Computed values

[HSE06] Bi2MgBa2 (space group C2/c), indium on the magnesium site, substitution level 1/6 (remark: doubtful: it includes the strain energy of another functional's geometry): ΔE_sub = 1.0 eV
[HSE06] CuKCs4O2Se (space group P4/mmm), bromine on the selenium site, substitution level 1/4 (remark: doubtful): net spin magnetization integrated over the cell = 1 μB
[r2SCAN+SOC] Au8Pd4Ca (space group C2/m): electronic density of states near the Fermi level (within about 0.4 eV) = 0.381 states/eV per atom
[r2SCAN] Ge3SiC (space group Cm), aluminum on the silicon site (next to 1 C), 16.7% Al doping: unit-cell edge length a = 12.08 angstrom, unit-cell edge length b = 3.616 angstrom, c-axis length = 9.094 angstrom, mean nearest-neighbor distance dNN of the dopant site = 1.973 angstrom, relative change in volume per atom = 0.290 %
[HSE06] (001)-oriented Ag2Ca3Ba2 surface (space group C2/m), 8.8 Å thin film (remark: doubtful: it includes the strain energy of another functional's geometry): surface formation energy = 0.5 J/m^2
[HSE06] VMgSiO5 (space group Cc), neutral vacant vanadium site, periodic cell with 32 atoms: calculated largest spacing between adjacent energy levels near the Fermi level = 2.115 eV, calculated HOMO-LUMO gap = 2.115 eV, net spin magnetization integrated over the cell = 1 μB, maximum site-projected spin moment = 0.617 μB
[PBEsol] (110)-oriented CdMgTe2 surface (space group Pmc2_1), 4.0 Å thin film: calculated bandgap energy = 2.3 eV
[PBEsol] Co5Si3 (space group P6_3/mcm), iron on the cobalt site (8-fold site), substitution level 1/20: electronic density of states near the Fermi level (within about 0.4 eV) = 0.944 states/eV per atom, near-EF spin polarization = -43.68 %, net spin magnetization integrated over the cell = 11.83 μB, maximum site-projected spin moment = 1.101 μB
[PET-OMat-S (machine-learned potential)] Ga9ZrSc2 (space group P4/mmm), neutral interstitial boron, 48 atoms per supercell, pure elements as reference: formation energy = 1.8 eV
[PET-OMat-S (machine-learned potential)] Au3RhHf2 (space group P4mm): elastic stiffness c44 = 69.94 GPa, ν (Hill average) = 0.366
[r2SCAN] Sc3BC3 (space group P4/mmm), neutral vacant scandium site (6-fold site), periodic cell with 28 atoms: electronic density of states near the Fermi level (within about 0.4 eV) = 0.200 states/eV per atom
[r2SCAN] wurtzite-stannite CdCu2SiS4, manganese on the silicon site, substitution level 1/4: net spin magnetization integrated over the cell = 3 μB, maximum site-projected spin moment = 3.692 μB
[PBEsol] AuCu2SiS4 (space group I-42m), neutral Au vacancy, 32-atom cell, from the pure elements: formation energy = 0.2 eV
[mBEEF] La7YCo3 (space group P3), neutral O interstitial, 33-atom cell: electronic density of states near the Fermi level (within about 0.4 eV) = 1.022 states/eV per atom
[r2SCAN] Mg2Cd3ZnS6 (space group P3m1), In substituting for Cd (site 1 of 3), 1 in 12 (remark: doubtful: the moment doesn't fit the electron count, so bands are partly filled on this k-mesh): net spin magnetization integrated over the cell = 0.778 μB, maximum site-projected spin moment = 0.168 μB
[r2SCAN] CaNi4O8 (space group R-3m), Sb substituting for Ni (site 2 of 2), 1 in 8: electronic density of states near the Fermi level (within about 0.4 eV) = 0.205 states/eV per atom, near-EF spin polarization = 20.88 %, net spin magnetization integrated over the cell = 4.993 μB, maximum site-projected spin moment = 1.694 μB
[HSE03] BiMnO4, (110)-cut slab, ca. 8 Å thick, in the ordered crystal's own setting (remark: doubtful): work function φ = 6.7 eV
[HSE06] MoSc5N6 (space group C2/m): calculated bandgap energy = 0.0 eV
[r2SCAN] Au8In3 (space group C2/m), neutral Au vacancy (site 4 of 4), 33-atom cell: mean outward relaxation of the nearest neighbours around the defect = -0.080 angstrom, maximum atomic displacement in the host lattice = 0.150 angstrom
[HSE12s] Ni4FeHf (space group R3m) (remark: doubtful: the cell isn't fully relaxed): magnetic moment = 1.1 μB/atom
[r2SCAN] Mg2Pb10Te5Se6S (space group I4mm): heat of formation = -0.6 eV per atom
[SevenNet-0 (machine-learned potential)] Bi2O2Te (space group I4/mmm), chlorine on the oxygen site, substitution level 1/10: ΔE_sub = 2.1 eV
[PBEsol] Al3GaAs2Sb2 (space group P-4m2), neutral antimony antisite on the gallium site, periodic cell with 32 atoms (remark: doubtful): net spin magnetization integrated over the cell = 0.234 μB, maximum site-projected spin moment = 0.022 μB
[r2SCAN+rVV10] (100)-oriented OsK2RbO4 surface (space group I-4m2), 9.5 Å thin film: magnetic moment = 0.1 μB/atom